Computed values

## amorphous phase of TiSi2O6, one N2 molecule
transition-state theory on PBE0-D3(BJ) on r2SCAN+rVV10 geometries results
remark: not checked against measurements; a learned potential made the glass; uncertain by an order of magnitude or more; a real film may be far more permeable
common logarithm of the infinite-dilution permeability in mol m⁻¹ s⁻¹ Pa⁻¹ at T = 25 °C (median of 5 supercells): -35.9
common logarithm of the infinite-dilution permeability in mol m⁻¹ s⁻¹ Pa⁻¹ at T = 200 °C (median of 5 supercells): -28.2
common logarithm of the infinite-dilution permeability in mol m⁻¹ s⁻¹ Pa⁻¹ at T = 400 °C (median of 5 supercells): -24.3
common logarithm of the infinite-dilution permeability in mol m⁻¹ s⁻¹ Pa⁻¹ at T = 900 °C (median of 5 supercells): -20.3